PBEsol run on Fe2GaO4 (Fd-3m) (remark: doubtful) finished: density of states within about 0.4 eV of the Fermi energy = 0.417 states/eV per atom, spin polarisation near the Fermi level = -82.73 %
r2SCAN run on Ta2NbSi9C12 (P31m) finished: density of states within about 0.4 eV of the Fermi energy = 0.249 states/eV per atom